First-principles data

[r2SCAN with semicore states] amorphous gallium-zinc oxide (5:1 Ga:Zn), O atom (bonded to 2 Ga at 1.79 to 1.83 Å), defect-free, melt-quenched sample 5 (remark: such values missed their lab check; a learned potential made the glass): NQCC C_Q for ¹⁷O = -4.93 MHz